Computed values

Q: What does r2SCAN meta-GGA give for GeMo2O6 (space group No. 136)?
A: The shear modulus is 120 GPa and the Young's modulus is 312 GPa.

Q: What does r2SCAN meta-GGA give for LiScHf5Zr14O39 (space group No. 1)?
A: The shear modulus is 93 GPa and the Young's modulus is 241 GPa.

Q: What does r2SCAN meta-GGA give for Mg3Be2Mo2N6 (space group P-3m1)?
A: The shear modulus is 195 GPa and the Young's modulus is 462 GPa.

Task: estimate the r2SCAN meta-GGA result for DyNi4Si (space group No. 65).
Answer: shear modulus 79 GPa and Young's modulus 206 GPa

Task: estimate the r2SCAN meta-GGA result for BaPd5Si (space group No. 123).
Answer: shear modulus 34 GPa and Young's modulus 91 GPa

Task: estimate the r2SCAN+U+rVV10 result for Co9Ti3Si16B2O50 (space group P-1).
Answer: shear modulus 38 GPa and Young's modulus 99 GPa

Task: estimate the DFT-LDA result for Zr7W2Ge2C8 (space group No. 194).
Answer: shear modulus 129 GPa and Young's modulus 326 GPa

Task: estimate the r2SCAN meta-GGA result for Cr4O3(AsO4)2 (space group No. 2).
Answer: shear modulus 87 GPa and Young's modulus 219 GPa

Task: estimate the r2SCAN meta-GGA result for Cr4ZrN5 (space group P63/mmc).
Answer: shear modulus 185 GPa and Young's modulus 451 GPa

Q: What does r2SCAN meta-GGA give for Sc3Ge6SbTe12 (space group No. 2)?
A: The shear modulus is 25 GPa and the Young's modulus is 59 GPa.

Q: What does r2SCAN meta-GGA give for Ni4FeO5 (space group No. 87)?
A: The shear modulus is 85 GPa and the Young's modulus is 226 GPa.

Q: What does r2SCAN meta-GGA give for PrOsSi (space group No. 109)?
A: The shear modulus is 23 GPa and the Young's modulus is 66 GPa.